Calculated properties

Formula  Symmetry  System  Functional  Remark  Result
WMo2S2Se4  Cm  -  GLLB-SC  -  calculated smallest direct gap 1.663 eV
AlIn$_{2}$P$_{2}$As  No. 156  (11$\bar{2}$0) surface plane, 4.2 Å thick film  RPBE  doubtful: it includes the strain energy of another functional's geometry  surface energy 0.4 J/m2